Calculated properties

| Compound | Space group | System | Functional | Result |
|---|---|---|---|---|
| Mg12B23C | C2/m | close pair | PBEsol | electronic density of states near the Fermi level (within about 0.4 eV) 0.214 states/eV per atom; pair association energy (negative favors association) 0.517 eV |
| BaAgO<sub>2</sub> | #123 | neutral vacancy on the Ag sublattice, relative to the pure elements, supercell of 32 atoms | r2SCAN | formation energy 1.05 eV |
| SrCa2Mg9 | R-3m | neutral Sr-on-Mg antisite (site 2 of 3), 48-atom cell | HISS | electronic density of states near the Fermi level (within about 0.4 eV) 0.491 states/eV per atom |
| IrCo7Ni2 | C2/m | (100) surface, 12.5 Å film | HSE06 | net magnetization 1.61 μ_B/atom |